Q: What does r2SCAN+rVV10 give for hexagonal Ta₄AlC₃(0001) on a cubic Fe₄N(111) substrate?
A: The separation work is 5.19 J/m^2, the shortest distance across the interface is 2.18 Å and the ΔΦ (film relative to the substrate) is -0.73 eV.

Task: estimate the r2SCAN+rVV10 result for Ta(110) on C(0001) (graphite structure) (remark: this method failed its lab check).
Answer: ideal work of separation (W_sep) 1.64 J/m^2, min(W_sep, 2γ_metal) 1.64 J/m^2 and contact angle (CA) 115 degrees

Task: estimate the r2SCAN+rVV10 result for Rh(001) bonded to Li₃PO₄(110) (remark: this method failed a lab check: a work of adhesion's change between two substrates).
Answer: ideal work of separation (W_sep) 0.62 J/m^2, min(W_sep, 2γ_metal) 0.62 J/m^2 and contact angle (CA) 143 degrees

Q: What does r2SCAN+rVV10 give for Pt(001) bonded to O-terminated PdCoO₂(0001)?
A: The ideal work of separation (W_sep) is 2.89 J/m^2, the min(W_sep, 2γ_metal) is 2.89 J/m^2, the contact angle (CA) is 81 degrees and the equilibrium interface separation deq is 2.01 Å.

Q: What does r2SCAN+rVV10 give for orthorhombic MgNb₂O₆(100) on a HfO₂(011) (Pbca) substrate?
A: The separation work is 2.29 J/m^2, the shortest distance across the interface is 1.95 Å and the potential step due to the interface dipole is -1.52 eV.

Task: estimate the r2SCAN+rVV10 result for orthorhombic PdF₄(100) on a tetragonal CdAs₂(100) substrate.
Answer: separation work 2.58 J/m^2, shortest distance across the interface 1.82 Å and potential step due to the interface dipole 5.17 eV

Task: estimate the r2SCAN+rVV10 result for Pm-3m NiAl(110) on C2/m Ni3Sn4(20-1).
Answer: separation work 2.50 J/m^2, shortest distance across the interface 2.41 Å and ΔΦ (film relative to the substrate) 0.46 eV

Q: What does r2SCAN+rVV10 give for rhombohedral PtTe(0001) on a trigonal CaSb₂O₆(10-11) substrate (remark: this method failed a lab check: work of separation)?
A: The separation work is 0.44 J/m^2.

Task: estimate the r2SCAN+rVV10 result for tetragonal Cu₂S(100) on a tetragonal InGaSb₂(100) [zincblende (110)] substrate.
Answer: separation work 0.44 J/m^2, shortest distance across the interface 2.53 Å and potential step due to the interface dipole 0.61 eV

Task: estimate the r2SCAN+rVV10 result for R-3c Al2O3(0001) on Fm-3m PbS(111).
Answer: separation work 0.93 J/m^2, shortest distance across the interface 2.28 Å and potential step due to the interface dipole 0.01 eV

Q: What does r2SCAN+rVV10 give for trigonal V₆C₅(0001) on an orthorhombic ScAlO₃(110) substrate (remark: this method failed a lab check: work of separation)?
A: The separation work is 2.38 J/m^2.

Q: What does r2SCAN+rVV10 give for Ir(111) bonded to TaN-terminated tungsten carbide-structured TaN(10−11) (remark: this method failed its lab check)?
A: The ideal work of separation (W_sep) is 3.86 J/m^2, the min(W_sep, 2γ_metal) is 3.86 J/m^2 and the contact angle (CA) is 71 degrees.